With r2SCAN shifted to the HSE06 gap, we obtain for Ag<sub>2</sub>AlBS<sub>4</sub> in No. 82 a refractive index at 589 nm (across c) of 2.55 and a refractive index at 589 nm (along c) of 2.47.
With r2SCAN shifted to the HSE06 gap, we obtain for Ho3CuSiS7 in P63 a refractive index at 589 nm (across c) of 2.74 and a refractive index at 589 nm (along c) of 2.65.
Calculations on SrCoAsO6 in P312 with r2SCAN+U shifted to the HSE06 gap yield a refractive index at 589 nm (across c) of 3.08 and a refractive index at 589 nm (along c) of 2.43.
With r2SCAN shifted to the HSE06 gap, we obtain for BaF<sub>8</sub>TiTl<sub>2</sub> in No. 10 a refractive index at 589 nm (at 39° from a) of 1.69, a refractive index at 589 nm (at 45° from c) of 1.76 and a refractive index at 589 nm (along b) of 1.76.
Calculations on As<sub>2</sub>CrO<sub>8</sub>Ra in No. 12 with r2SCAN+U shifted to the HSE06 gap yield a refractive index at 589 nm (at 24° from c) of 1.91, a refractive index at 589 nm (at 25° from b) of 1.95 and a refractive index at 589 nm (nearly perpendicular to the bc plane) of 2.23.
With r2SCAN+rVV10 shifted to the HSE06 gap, we obtain for Br<sub>2</sub>CdFIn in No. 11 a refractive index at 589 nm (at 31° from a) of 2.03, a refractive index at 589 nm (along b) of 2.15 and a refractive index at 589 nm (at 52° from c) of 2.18.
With r2SCAN shifted to the HSE06 gap, we obtain for Ba5Zr2N6 in C2/c a refractive index at 589 nm (at 15° from c) of 2.50, a refractive index at 589 nm (at 21° from a) of 2.56 and a refractive index at 589 nm (along b) of 2.59.
With r2SCAN+U shifted to the HSE06 gap, we obtain for F<sub>6</sub>KNaW in No. 163 a refractive index at 589 nm (across c) of 1.46 and a refractive index at 589 nm (along c) of 1.45.
With r2SCAN shifted to the HSE06 gap, we obtain for InK<sub>5</sub>O<sub>4</sub> in No. 59 a refractive index at 589 nm (along a) of 1.73, a refractive index at 589 nm (along b) of 1.74 and a refractive index at 589 nm (along c) of 1.71.
With r2SCAN+rVV10 shifted to the HSE06 gap, we obtain for ClSSb in No. 62 a refractive index at 589 nm (along a) of 2.67, a refractive index at 589 nm (along b) of 3.12 and a refractive index at 589 nm (along c) of 2.96.
With r2SCAN+rVV10 shifted to the HSE06 gap, we obtain for PtC<sub>2</sub>N<sub>2</sub>H<sub>8</sub>Cl<sub>2</sub> in No. 2 a refractive index at 589 nm (at 53° from b) of 1.87, a refractive index at 589 nm (at 47° from c) of 1.89 and a refractive index at 589 nm (at 39° from a) of 1.92.
With r2SCAN shifted to the HSE06 gap, we obtain for K<sub>3</sub>NbO<sub>8</sub>Ti<sub>2</sub> in No. 164 a refractive index at 589 nm (across c) of 1.93 and a refractive index at 589 nm (along c) of 2.05.
With r2SCAN shifted to the HSE06 gap, we obtain for Li3CuNb4O12 in P1 a refractive index at 589 nm (at 30° from b) of 2.31, a refractive index at 589 nm (at 36° from c) of 2.48 and a refractive index at 589 nm (at 4° from a) of 2.50.
Calculations on Ag<sub>2</sub>BaF<sub>4</sub> in No. 88 with r2SCAN shifted to the HSE06 gap yield a refractive index at 589 nm (across c) of 1.71 and a refractive index at 589 nm (along c) of 1.68.
Calculations on O<sub>4</sub>ScW in No. 65 with r2SCAN+U shifted to the HSE06 gap yield a refractive index at 589 nm (along a) of 2.59, a refractive index at 589 nm (along b) of 2.25 and a refractive index at 589 nm (along c) of 2.46.
With r2SCAN+rVV10 shifted to the HSE06 gap, we obtain for HgI<sub>4</sub>Li<sub>2</sub> in No. 121 a refractive index at 589 nm (across c) of 2.19 and a refractive index at 589 nm (along c) of 2.15.
With r2SCAN+rVV10 shifted to the HSE06 gap, we obtain for C<sub>11</sub>H<sub>16</sub>O<sub>5</sub> in No. 2 a refractive index at 589 nm (at 9° from b) of 1.57, a refractive index at 589 nm (at 43° from c) of 1.61 and a refractive index at 589 nm (at 23° from a) of 1.65.
With r2SCAN shifted to the HSE06 gap, we obtain for CoNaSe<sub>3</sub>Zr in No. 11 a refractive index at 589 nm (at 28° from a) of 2.88, a refractive index at 589 nm (along b) of 3.30 and a refractive index at 589 nm (at 46° from c) of 3.56.
With r2SCAN+rVV10 shifted to the HSE06 gap, we obtain for NaPaRbS<sub>3</sub> in No. 11 a refractive index at 589 nm (at 23° from c) of 2.06, a refractive index at 589 nm (at 26° from a) of 2.28 and a refractive index at 589 nm (along b) of 2.36.
With r2SCAN+rVV10 shifted to the HSE06 gap, we obtain for Cl<sub>6</sub>LiRu in No. 12 a refractive index at 589 nm (at 33° from b) of 3.06, a refractive index at 589 nm (at 40° from c) of 2.98 and a refractive index at 589 nm (at 30° from a) of 3.61.
With r2SCAN shifted to the HSE06 gap, we obtain for Li<sub>4</sub>Se<sub>8</sub>Tm<sub>3</sub>Y in No. 166 a refractive index at 589 nm (across c) of 2.67 and a refractive index at 589 nm (along c) of 2.52.
Calculations on InKTe<sub>2</sub> in No. 140 with r2SCAN+rVV10 shifted to the HSE06 gap yield a refractive index at 589 nm (across c) of 2.86 and a refractive index at 589 nm (along c) of 3.23.
With r2SCAN+rVV10 shifted to the HSE06 gap, we obtain for C<sub>30</sub>H<sub>24</sub>CdN<sub>4</sub>O<sub>8</sub> in No. 2 a refractive index at 589 nm (at 52° from c) of 1.56, a refractive index at 589 nm (at 51° from c) of 1.94 and a refractive index at 589 nm (at 43° from b) of 2.15.
Calculations on GaSb<sub>5</sub>Sn<sub>4</sub> in No. 160 with r2SCAN+rVV10 shifted to the HSE06 gap yield a refractive index at 589 nm (across c) of 4.31 and a refractive index at 589 nm (along c) of 3.81.
Calculations on Hg2SbF5 in P1 with r2SCAN+rVV10 shifted to the HSE06 gap yield a refractive index at 589 nm (at 32° from a) of 1.85, a refractive index at 589 nm (at 45° from b) of 1.89 and a refractive index at 589 nm (at 48° from b) of 2.71.
With r2SCAN shifted to the HSE06 gap, we obtain for K<sub>2</sub>Na<sub>3</sub>O<sub>10</sub>P<sub>3</sub> in No. 15 a refractive index at 589 nm (nearly perpendicular to the ab plane) of 1.51, a refractive index at 589 nm (along b) of 1.53 and a refractive index at 589 nm (at 7° from a) of 1.53.
With r2SCAN+rVV10 shifted to the HSE06 gap, we obtain for CeScI6 in P-31m a refractive index at 589 nm (across c) of 2.06 and a refractive index at 589 nm (along c) of 2.24.
Calculations on BrCaCs<sub>2</sub>I<sub>3</sub> in No. 71 with r2SCAN shifted to the HSE06 gap + SOC yield a refractive index at 589 nm (along a) of 1.79, a refractive index at 589 nm (along b) of 1.81 and a refractive index at 589 nm (along c) of 1.82.
Calculations on MgO<sub>6</sub>V<sub>2</sub>Zn in No. 8 with r2SCAN+U shifted to the HSE06 gap yield a refractive index at 589 nm (along b) of 1.87, a refractive index at 589 nm (at 32° from c) of 1.91 and a refractive index at 589 nm (at 44° from a) of 2.03.
Calculations on Ba3PbBr4F4 in P4mm with r2SCAN shifted to the HSE06 gap + SOC yield a refractive index at 589 nm (across c) of 1.96 and a refractive index at 589 nm (along c) of 1.92.
With r2SCAN shifted to the HSE06 gap, we obtain for BaK<sub>2</sub>O<sub>7</sub>Ta<sub>2</sub> in No. 139 a refractive index at 589 nm (across c) of 1.99 and a refractive index at 589 nm (along c) of 2.04.
With r2SCAN+rVV10 shifted to the HSE06 gap, we obtain for Cs<sub>2</sub>H<sub>2</sub>Pd in No. 139 a refractive index at 589 nm (across c) of 3.13 and a refractive index at 589 nm (along c) of 2.14.